Computed values

PBEsol ΔSCF on r2SCAN+rVV10 geometries run on α-cristobalite SiO2(101) surface with 4.9 single silanol groups per nm², C atom (in C2H8GaHfO3; bonded to 3 H and Ga; one of 2 alike) of the adsorbed product of the step Hf-O-H* + GaMe3 → Hf-O-GaMe2* + CH4 (earlier: HfCl4 binds at O-H and loses Cl as HCl, then H2O replaces the grafted group's Cl with OH, releasing HCl (three times)), adsorbed at an areal density of 0.61/nm² (remark: its lab check passed, but had no case like this; the product may have lower forms) finished: core-level C 1s binding energy (from the vacuum level of the adsorbate-free surface, calibrated to one measured line) = 289.31 eV